alpha-aluminum oxide (R-3c, no. 167), W atom occupying an Al lattice site, q = +3; HSE06; d(W–O) for the 3 closest O atoms 1.83 Å; spring constant along the W–O axis for each of the 3 nearest O atoms 23.3 eV/Å²; W–O distance (4th to 6th nearest O atoms) 1.97 Å; W–O stretching force constant for the 4th to 6th nearest O atoms 9.2 eV/Å²